Simulation summary

Within PBEsol, orthorhombic ScSO [Cmce] is found to have an E_form of -2.54 eV per atom. Within r²SCAN, hexagonal V2RhC [P63/mmc] is found to have an E_form of -0.58 eV per atom.